| Formula | Symmetry | Method | Result |
|---|---|---|---|
| monoclinic C2H10MoN2O10S2 | C2/c | r2SCAN+U+rVV10 | valence-band hole effective mass at an angle of 12° to a 4.6 mₑ; valence-band hole effective mass at an angle of 12° to the reciprocal axis c* 15 mₑ; mh* along b 18 mₑ |
| monoclinic Li2CrF6 | P2_1/c | r2SCAN+U | mh* along b 10 mₑ; hole effective mass mh* at 6° from the (100) normal 14 mₑ; valence-band hole effective mass at an angle of 6° to c 40 mₑ |
| zavaritskite (BiOF) | - | r²SCAN | hole effective mass mh* in the (001) plane 2.1 mₑ; mh* along c 5.5 mₑ |
| C18H20N4O8 | P-1 | r2SCAN+rVV10 | mh* along c 1.9 mₑ; mh* (⊥ bc plane) 14 mₑ |
| monoclinic Ca4VF10 | C2/m | r2SCAN+U | mh* along b 7.3 mₑ; a-axis hole effective mass 11 mₑ |
| monoclinic CsAgBeF4 | P2_1/m | r²SCAN | a-axis hole effective mass 1.1 mₑ; mh* along b 43 mₑ |
| monoclinic ZnMn2(PO4)2 | C2/c | r2SCAN+U | mh* along c 3.2 mₑ; mh* (⊥ bc plane) 28 mₑ; mh* along b 36 mₑ |
| monoclinic LaZrF7 | P2_1 | r²SCAN | mh* along b 7.8 mₑ |
| triclinic Y6PdBr10 | P-1 | r2SCAN+rVV10 | effective mass of holes at 8° to the b-axis 0.64 mₑ; hole effective mass mh* at 22° from the (100) normal 1.7 mₑ; valence-band hole effective mass at an angle of 8° to the reciprocal axis c* 4.4 mₑ |
| triclinic La6MnBr10 | P-1 | r2SCAN+rVV10 | hole effective mass mh* at 15° to the [110] axis 2.5 mₑ; valence-band hole effective mass at an angle of 14° to the reciprocal axis c* 3.0 mₑ; hole effective mass mh* at 15° to the [1−10] axis 3.1 mₑ |
| monoclinic C8H6Br2Cu2N4 | P2_1/c | r2SCAN+rVV10 | valence-band hole effective mass at an angle of 7° to c 12 mₑ; mh* along b 16 mₑ; hole effective mass mh* at 7° from the (100) normal 34 mₑ |
| monoclinic C12H9BrO | Cc | r2SCAN+rVV10 | valence-band hole effective mass at an angle of 5° to a 3.9 mₑ; valence-band hole effective mass at an angle of 5° to the reciprocal axis c* 17 mₑ; mh* along b 32 mₑ |
| monoclinic MnSiF6 | P2_1/c | r2SCAN+U | mh* along b 6.9 mₑ; a-axis hole effective mass 37 mₑ |
| trigonal Rb2InRhO4 | P-3m1 | r²SCAN | hole effective mass mh* in the (001) plane 4.9 mₑ |
| trigonal Cd2GeCl6 | P-31m | r2SCAN+rVV10 | hole effective mass mh* in the (001) plane 1.7 mₑ; mh* along c 1.1 mₑ |
| tetragonal KTaCl2F4 | P4_2/mcm | r²SCAN | hole effective mass mh* in the (001) plane 6.0 mₑ |
| trigonal Ag3Mg2SbO6 | P3_112 | r²SCAN | hole effective mass mh* in the (001) plane 1.9 mₑ; mh* along c 1.8 mₑ |
| RaCoIO6 | P312 | r²SCAN | hole effective mass mh* in the (001) plane 13 mₑ; mh* along c 16 mₑ |
| monoclinic RbCaCrO4 | P2_1/m | r2SCAN+U | mh* along b 3.9 mₑ |
| rhombohedral Li6BiP | R-3m | r²SCAN | hole effective mass mh* in the (001) plane 0.24 mₑ; mh* along c 1.9 mₑ |
| rhombohedral Ba2NCl | R-3m | r2SCAN+rVV10 | hole effective mass mh* in the (001) plane 1.8 mₑ; mh* along c 3.1 mₑ |
| monoclinic MgN2I2 | C2/m | r2SCAN+rVV10 | a-axis hole effective mass 1.3 mₑ; mh* along b 1.4 mₑ |
| CaSn3Br8 | R-3m | r2SCAN+rVV10 | hole effective mass mh* in the (001) plane 1.1 mₑ; mh* along c 1.6 mₑ |
| monoclinic Rb3BiSc2Se6 | C2/m | r2SCAN+rVV10 | a-axis hole effective mass 0.73 mₑ; mh* along b 0.89 mₑ; mh* (⊥ ab plane) 13 mₑ |
| ReBrCl6 | C2/c | r2SCAN+rVV10 | hole effective mass mh* at 18° to the [10−1] axis 3.5 mₑ; hole effective mass mh* at 8° to the [101] axis 18 mₑ; mh* along b 25 mₑ |
| orthorhombic SrYAl3O7 | Cmm2 | r²SCAN | mh* along c 2.8 mₑ; mh* along b 7.3 mₑ |
| rhombohedral YBiO3 | R-3 | r²SCAN | hole effective mass mh* in the (001) plane 2.1 mₑ; mh* along c 7.3 mₑ |
| orthorhombic LiNiN | Pmc2_1 | r²SCAN | mh* along b 0.81 mₑ; mh* along c 1.4 mₑ; a-axis hole effective mass 2.7 mₑ |
| tetragonal LaCuNb2O7Br | P4/mmm | r²SCAN | hole effective mass mh* in the (001) plane 0.54 mₑ |
| trigonal Cs3AcTa2O8 | P-3m1 | r²SCAN | hole effective mass mh* in the (001) plane 14 mₑ; mh* along c 4.7 mₑ |
| SrCoNpO5 | C2/c | r2SCAN+U | hole effective mass mh* at 14° to the [101] axis 3.4 mₑ; mh* perpendicular to that direction 3.0 mₑ |
| monoclinic YScBr6 | C2 | r2SCAN+rVV10 | valence-band hole effective mass at an angle of 8° to the reciprocal axis c* 0.80 mₑ; valence-band hole effective mass at an angle of 8° to a 2.9 mₑ; mh* along b 7.5 mₑ |